Computed values

## orthorhombic Al2Ca3Sb4(121) slab [Pnnm, #58]
r2SCAN results
surface energy: 0.57 J/m2

## monoclinic Ge3ScTe6 [P2_1/m, #11]
HSE06 results
calculated band gap: 0.00 eV

## spinel Cr2MgO4
HSE06, on the structure from r2SCAN+U results
electronic permittivity: 3.98

## tetragonal ordered Cd0.75Zn0.25Se [I-42m, #121]
r2SCAN+rVV10 results
lattice thermal conductivity in its best direction at 300 K by the Boltzmann equation in r2SCAN: 4.83 W/(m K)

## rock-salt LaO [Fm-3m, #225]
phonons alone in r2SCAN, at 300 K results
mean free path of electrons at 300 K in r2SCAN, with any correction for spin-orbit coupling: 2.9 nm
phonon-limited resistivity at 300 K: 32.23 μΩ cm
measured: resistivity 270 μΩ cm (NaCl type, 300 K)

## pyrochlore O7Y2Zr2
r2SCAN results
volume: 13.1 Å³/atom

## hexagonal Ni2SbTe [P-6m2, #187]
r2SCAN results
volume: 17.7 Å³/atom

## rhombohedral ordered ScSe0.5S0.5 [R-3m, #166]
r2SCAN results
energy of formation: -1.98 eV/atom

## Ba2Nb2O7 [Cmcm], gap: own, wavelength: 589, thickness: 500
r2SCAN with independent particles and r2SCANh's gap results
spread of the onset of absorption between polarisations: 0.17 eV
absorption coefficient at 589 nm: 0.00 per μm
limiting solar efficiency of a film 500 nm thick: 0.0 %
electronic permittivity by independent particles: 4.56
Abbe number: 24.2

## monoclinic HfO4Sn [P2/c, #13]
HSE06 results
calculated band gap: 5.20 eV

## monoclinic Mg2O3V [C2/m, #12]
Meep, on r2SCAN+U with the gap of HSE06 results
wire-grid extinction ratio at 193 nm: 1.1 dB
wire-grid transmittance at 193 nm: 90 %

## hexagonal Hf5OSn3 [P6_3/mcm, #193]
r2SCAN results
width of the hyperbolic range of photon energy: 0.00 eV
chroma C*: 3
lightness L*: 76
redness a*: -1
yellowness b*: 3
least plasma energy over polarisations: 2.46 eV